{"formula": "hexagonal tantalum silicide (TaSi2)", "sg": "P6_222", "case": "isolated 0.37 nm thick (10-10) slab, 5 atomic planes, both surfaces truncated at the Si plane 0.66 Å above the next Si plane", "xc": "DFT (r2SCAN)", "relaxed interlayer spacing (layers 1 and 2 from the top) [Å]": 0.861, "relaxed interlayer spacing (layers 2 and 3 from the top) [Å]": 0.405, "relaxed interlayer spacing (layers 3 and 4 from the top) [Å]": 0.405}
{"formula": "hexagonal Os", "sg": "P6_3/mmc", "case": "isolated 0.65 nm thick (0001) slab, 3 atomic layers thick, top surface covered by an ordered hydrogen overlayer at 7.7 atoms nm⁻²", "xc": "DFT (r2SCAN)", "relaxed interlayer spacing (layers 1 and 2 from the top) [Å]": 2.106, "relaxed interlayer spacing (layers 2 and 3 from the top) [Å]": 2.076}
{"formula": "Ru2Al3", "sg": "I4/mmm", "case": "free-standing 0.65 nm thick (110) film, 3 atomic layers", "xc": "DFT (r2SCAN)", "relaxed interlayer spacing (layers 1 and 2 from the top) [Å]": 2.159, "relaxed interlayer spacing (layers 2 and 3 from the top) [Å]": 2.159}
{"formula": "hexagonal Co", "sg": "P6_3/mmc", "case": "isolated 1.19 nm thick (0001) slab, 6 atomic layers thick, top surface covered by an ordered hydrogen overlayer at 9.6 atoms nm⁻²", "xc": "DFT (PBEsol)", "relaxed interlayer spacing (layers 1 and 2 from the top) [Å]": 1.940, "relaxed interlayer spacing (layers 2 and 3 from the top) [Å]": 2.002, "relaxed interlayer spacing (layers 3 and 4 from the top) [Å]": 1.960}
{"formula": "cubic OsAl intermetallic", "sg": "Pm-3m", "case": "isolated 1.12 nm thick (111) slab, 13 atomic layers, symmetric Al termination", "xc": "DFT (r2SCAN)", "relaxed interlayer spacing (layers 1 and 2 from the top) [Å]": 0.793, "relaxed interlayer spacing (layers 2 and 3 from the top) [Å]": 0.824, "relaxed interlayer spacing (layers 3 and 4 from the top) [Å]": 0.930}
{"formula": "ZrSi2", "sg": "Cmcm", "case": "free-standing 3.22 nm thick (010) film, 21 atomic layers, both faces Si-terminated and cut 2.14 Å above the next Zr layer", "xc": "DFT (r2SCAN)", "relaxed interlayer spacing (layers 1 and 2 from the top) [Å]": 2.236, "relaxed interlayer spacing (layers 2 and 3 from the top) [Å]": 0.660, "relaxed interlayer spacing (layers 3 and 4 from the top) [Å]": 1.585}
{"formula": "cubic Ni", "sg": "Fm-3m", "case": "isolated 1.1 nm thick (110) slab, 9-atomic-layer-thick film", "xc": "DFT (PBEsol)", "relaxed interlayer spacing (layers 1 and 2 from the top) [Å]": 1.102, "relaxed interlayer spacing (layers 2 and 3 from the top) [Å]": 1.259, "relaxed interlayer spacing (layers 3 and 4 from the top) [Å]": 1.222}
{"formula": "cubic osmium silicide (OsSi)", "sg": "Pm-3m", "case": "isolated 3.09 nm thick (100) slab, 21 atomic layers, symmetric Si termination", "xc": "DFT (r2SCAN)", "remark": "magnetic here, unlike the bulk, perhaps spuriously", "relaxed interlayer spacing (layers 1 and 2 from the top) [Å]": 1.483, "relaxed interlayer spacing (layers 2 and 3 from the top) [Å]": 1.439, "relaxed interlayer spacing (layers 3 and 4 from the top) [Å]": 1.502}